DFT results

1. orthorhombic Zn3RhSr4 (Pmm2, orthorhombic): DFT-r2SCAN reflectance trough wavelength 440 nm, minimum reflectance of the dip 49 %
2. Mg4Pd5Au (P4/mmm): DFT-r2SCAN electronic DOS at the Fermi energy 0.29 per eV per atom
3. Cs4GeS4 (P42/nmc): r2SCAN+rVV10 density-of-states mass of conduction electrons 1.2 m_e, effective density of states in the conduction band at 300 K 3.4e+19 per cm³, energy separation to the next conduction band 0.01 eV, hole mass 2.5 m_e, mdh* 6.4 m_e, effective density of states for holes at T = 300 K 4.1e+20 per cm³
4. orthorhombic OsNd3O7 (Cmcm, orthorhombic): DFT-r2SCAN avg. Bader charge (Nd) 2.22 e, avg. Bader charge (Os) 2.34 e, avg. Bader charge (O) -1.28 e
5. LaRhAu (Pmma): DFT-r2SCAN lightness in the CIE L*a*b* color space 79, CIELAB a* (+ red, − green) -4, CIE b* 5, colour coordinate C* (CIELAB) 6
6. Ti2Co3Pt3 (Pmmm): DFT-r2SCAN Ti 3d PDOS per atom integrated over occupied states 2.9, normalized first moment of the occupied Ti 3d projected density of states about EF -2.82 eV, Co 3d PDOS per atom integrated over occupied states 7.8, normalized first moment of the occupied Co 3d projected density of states about EF -2.16 eV, Pt 5d PDOS per atom integrated over occupied states 8.9, normalized first moment of the occupied Pt 5d projected density of states about EF -4.23 eV
7. rhombohedral PtPd6Ca3B2 (R-3m, rhombohedral): DFT-r2SCAN interband ε2 at 0.5 eV 52, interband ε2 at 0.75 eV 51, interband ε2 at 1 eV 47, interband ε2 at 1.25 eV 42, interband ε2 at 1.5 eV 25, interband ε2 at 2 eV 18
8. Ni3Au2Al2 (R-3m): DFT-r2SCAN average interband ε₂ between 800 and 2500 nm 28